Computed values

## W4Ir4In3Ga (P-43m)
PBEsol results
cell volume per atom: 18.3 Å³ per atom

## Zn2EuBa2 (I4/mmm, no. 139)
r²SCAN results
cell volume per atom: 35.9 Å³ per atom

## Pa3AsN4 (P4/mmm, no. 123)
r²SCAN results
cell volume per atom: 16.1 Å³ per atom

## ZrSc2CsTe2 (P4/mmm, no. 123)
PBEsol results
cell volume per atom: 27.7 Å³ per atom